Calculated properties

- NaCuS (P63/mmc): PET-OMAD-S (machine-learned potential) enthalpy of formation -0.68 eV atom⁻¹